{"formula": "SnPdNiZr", "sg": "F-43m, No. 216", "xc": "DFT-r2SCAN", "volume [Å³/atom]": 17}
{"formula": "RhLi₂NaH₆", "sg": "P-3m1, No. 164", "xc": "DFT-r2SCAN", "mean Bader charge (Na) [e]": 0.85, "mean Bader charge (Li) [e]": 0.89, "mean Bader charge (Rh) [e]": -0.07, "mean Bader charge (H) [e]": -0.43}
{"formula": "Ra3In2MoO9", "sg": "P-3m1", "xc": "DFT-r2SCAN", "hole mass (in the ab plane) [m_e]": 2.0}
{"formula": "ZnNi₃B₂", "sg": "C2/m, No. 12", "xc": "DFT-r2SCAN", "mean interband ε2 from 800 to 2500 nm": 34}
{"formula": "Nb2FeIn", "sg": "P4/mmm", "xc": "DFT-r2SCAN", "nearest neighbours (Nb–Fe) [Å]": 2.64, "nearest neighbours (In–In) [Å]": 2.96}
{"formula": "InScMgS₄", "sg": "Imma, No. 74", "xc": "DFT-HSE06", "computed least direct gap [eV]": 1.70, "computed band gap with spin-orbit coupling [eV]": 1.67}
{"formula": "Sc2AlSi2", "sg": "C2/m", "xc": "DFT-r2SCAN", "mean Bader charge (Sc) [e]": 1.44, "mean Bader charge (Al) [e]": 1.20, "mean Bader charge (Si) [e]": -2.04}
{"formula": "Ga₇Pd₂Y₃", "sg": "Cmmm, No. 65", "xc": "DFT-r2SCAN", "nearest neighbours (Pd–Ga) [Å]": 2.47, "nearest neighbours (Y–Ga) [Å]": 2.96}
{"formula": "Tl₂Al₂O₉P₂", "sg": "P-1, No. 2", "xc": "DFT-r2SCAN", "distance to the next valence band [eV]": 0.24}
{"formula": "Fe₅Mn₂Si₈O₂₄", "sg": "Pnnm, No. 58", "xc": "r²SCAN+U", "magnetic moment [μB/atom]": 0.1}
{"formula": "rhombohedral C60 polymer (C)", "experiment": "C (fcc): density 3.515 g/cm³; C (phase not stated): cohesive energy 7.39 eV per atom (sublimation enthalpy)", "xc": "r²SCAN+rVV10", "energy above hull [meV/atom]": 436, "cohesive energy [eV/atom]": 7.27, "density [g/cm³]": 2.02}
{"formula": "WErO₄Br", "sg": "P-1, No. 2", "xc": "DFT-HSE06", "remark": "4f levels left out", "computed band gap [eV]": 3.7}
{"formula": "Cu₃SrLi₄F₁₂", "sg": "Im-3, No. 204", "xc": "DFT-r2SCAN", "energy above hull [meV/atom]": 0.0, "cohesive energy [eV/atom]": 4.27, "density [g/cm³]": 4.36}
{"formula": "MoRuZn", "sg": "I4mm", "xc": "DFT-r2SCAN", "colour CIELAB (L*)": 78, "colour CIELAB (a*)": 2, "colour CIELAB (b*)": -4, "colour CIELAB (C*)": 5}
{"formula": "MnBi₃O₇", "sg": "Pm, No. 6", "xc": "r²SCAN+U", "electrons per atom (filled shells, O 2p)": 5.0, "band centre from the valence band top (filled shells, O 2p) [eV]": -2.94}
{"formula": "RuPdMnO₆", "sg": "C2/c, No. 15", "xc": "r²SCAN+U", "log moment slope with log volume": 0.64, "hydrostatic bulk modulus [GPa]": 147}